Computed values

DFT (PBEsol) predicts that Ce on the La site (Ce_La) (site 2 of 2) in ZrLa2CaO6 (space group R3, No. 146) (substitution level 1/6) has an a of 5.893 Å, a lattice parameter c of 14.68 Å, a mean dopant–neighbour distance over the 6 closest atoms of 2.403 Å and a change in cell volume per atom of -0.218 %.
hybrid DFT (HSE06) predicts that WTa5C6 (space group C2/m, No. 12) (remark: doubtful: it includes the strain energy of another functional's geometry) has a formation energy per atom of -0.57 eV/atom.
SCAN+rVV10 gives a neutral vacancy on the Zn sublattice (V_Zn) (site 3 of 4) in Zn4Mg4S7Se (space group Pm, No. 6) (32-site supercell, all Δμ = 0 relative to the elemental phases) (remark: doubtful: it includes the strain energy of another functional's geometry) a defect formation enthalpy ΔHf of 4.45 eV.
MS0 gives a neutral Ge antisite on the Co site (Ge_Co) (site 3 of 5) in Co14FeGe (space group P4/mmm, No. 123) (32-site supercell, all Δμ = 0 relative to the elemental phases) (remark: doubtful: it includes the strain energy of another functional's geometry) a defect formation enthalpy ΔHf of -0.20 eV.
DFT (r2SCAN) predicts that Li on the Cu site (Li_Cu) (site 1 of 3) in Cu9HfMg2 (space group R-3m, No. 166) (substitution level 1/36) (remark: doubtful: it includes the strain energy of another functional's geometry) has an energy of substitution of 0.23 eV.
hybrid DFT (HSE06) predicts that In on the Sc site (In_Sc) in Sc6TeO12 (space group R-3, No. 148) (substitution level 1/12) has a calculated widest DOS gap near the Fermi level EF of 5.343 eV and a calculated energy separation between the highest filled and lowest empty states of 5.343 eV.
r2SCAN+rVV10 predicts that a neutral vacancy on the Co sublattice (V_Co) (site 1 of 3) in Ni5Co3 (space group Pmm2, No. 25) (32 atoms per supercell) (remark: doubtful) has a total magnetic moment per cell of 35.35 μ_B.
hybrid DFT (HSE06) gives a neutral vacancy on the Ag sublattice (V_Ag) (site 4 of 4) in CuAg7 (space group P-1, No. 2) (in the copper-rich limit, using a cell of 24 atoms) (remark: doubtful: it includes the strain energy of another functional's geometry) a defect formation enthalpy ΔHf of 0.80 eV.
DFT (r2SCAN) predicts that Al5Cu5Co2 (space group P3m1, No. 156) has an a of 2.699 Å and a lattice parameter c of 24.19 Å.
DFT (r2SCAN) predicts that neutral interstitial Ga (Ga_i) in Ga2La8Si (space group P-1, No. 2) (33-site supercell, all Δμ = 0 relative to the elemental phases) has a defect formation enthalpy ΔHf of -0.82 eV.
hybrid DFT (HSE06) gives Sc substituting for Y (site 1 of 2) in LaY4In5 (space group P4/mmm) (1 in 16) a D(E) averaged from about 0.4 eV below to about 0.4 eV above EF of 0.450 states/eV per atom.
rMS-RPBEl predicts that Bi on the Sb site (Bi_Sb) in InPd2Sb (space group P-6m2, No. 187) (substitution level 1/8) has an energy of substitution of 0.44 eV.